DFT results

Calculations on cubic Ti7CoN8 (space group Fm-3m) with DFT (r2SCAN) (remark: the magnetic order is undecided) yield a net moment of 0.16 μB/atom.
Calculations on Si2BC2P (space group Cmc21) with DFT (r2SCAN) yield a net moment of 0.00 μB/atom.
Calculations on FeSi-type ReSi with DFT (r2SCAN) yield a net moment of 0.00 μB/atom.
With hybrid DFT (HSE06), we obtain for monoclinic TiZr3Pb4O12 (space group Pm) a net moment of 0.00 μB/atom.